Calculated properties

Compound & Case & Functional & Result \\
\hline
exchange reaction RhF₆(g) + GeH₄(g) → RhHF₅(g) + GeH₃F(g) & - & ωB97X-D3(BJ) & Ge-F distance (new bond in the second product) 1.75 Å; Ge-F Mayer bond order (new bond in the second product) 0.92; Hirshfeld charge on the Ge in the second product 0.41 e \\
the product complex of the gas-phase ligand exchange TaF5 + GeH4 → TaHF4 + GeH3F & singlet & ωB97X-D3(BJ) & Ge-F distance (bond that the reaction forms) 1.81 Å; Ge-F Mayer bond order (bond that the reaction forms) 0.68 \\